DFT results

When BiSb$_{3}$Se$_{4}$Te$_{2}$ [Pm] ((001) plane strained biaxially by +3%) is calculated with PBE+D3, the theoretical band gap is 0.21 eV.

When In$_{3}$P$_{2}$As [P3m1] is calculated with DFT-PBE, the E$_{f}$ is -0.25 eV/atom.